DFT results

Compound	Case	Method	ε(1+/0) − E_v [eV]	Pressure coefficient of ε(+1/0) − E_V [meV/GPa]	d(E_C − E_T)/dp, +1/0 level [meV/GPa]
c-Si	S–F defect pair (S_Si–F_i), charge-state-specific ground-state geometry	r2SCAN	0.74	-12	-5